First-principles data

ferroelectric orthorhombic HfO2, Lu dopant on a Hf site, charge 0, spin 1/2, about C1 symmetry, nucleus: O with 3 Hf at 2.12 to 2.24 Å and 1 O at 2.34 Å, with the most spin by DD-PBE0 on HSE06 geometries (remark: a lower, rearranged state exists; the defect's images may have set the spin's place; the electron may be partly the host's own) => ¹⁷O Fermi contact term -48.4 MHz, anisotropic ¹⁷O hyperfine coupling constant b (A∥ = a + 2b) -81.2 MHz, C_Q(¹⁷O) -7.80 MHz, spin density integrated over the atom's Voronoi cell 0.509 electrons
α-cristobalite SiO2(101) surface with 4.9 single silanol groups per nm², band of the Si-O stretch of O bonded to B and Si (mixed with the B-O stretch of OH bonded to B and Hf; one mode per cell) at the reacting site after the step B-O-H* + HfCl4 → B-O-HfCl3* + HCl (earlier: BCl3 binds at O-H and loses Cl as HCl, then H2O replaces the grafted group's Cl with OH, releasing HCl (twice)), 1.6 nm² surface cell by rev-vdW-DF2 (remark: such values missed their lab check in r2SCAN+rVV10; the product may have lower forms) => harmonic wavenumber 1037 1/cm